hexagonal TaCo₆Al in No. 187 by r²SCAN+rVV10 -> density of states within about 0.4 eV of the Fermi energy 0.963 states/eV per atom, near-E_F spin polarization -66.97 %, maximum spin magnetic moment on a single atom 1.364 μ_B